Calculated properties

* CoFe (Cmmm): r2SCAN smallest cobalt–cobalt separation d_min 2.45 Å, nearest-neighbour bond length d(Fe–Co) 2.45 Å
* Ni4ScLa (F-43m): r2SCAN smallest nickel–nickel separation d_min 2.48 Å, nearest-neighbour bond length d(La–Ni) 2.94 Å, nearest-neighbour bond length d(Sc–Ni) 2.94 Å
* Pb3GeSe4 (R3m): r2SCAN+rVV10 nearest-neighbour bond length d(Ge–Se) 2.58 Å, nearest-neighbour bond length d(Pb–Se) 3.02 Å
* Ga3Ca2Si (Cm): r2SCAN smallest gallium–gallium separation d_min 2.58 Å, nearest-neighbour bond length d(Ga–Si) 2.60 Å, nearest-neighbour bond length d(Ca–Si) 3.11 Å, nearest-neighbour bond length d(Ca–Ga) 3.12 Å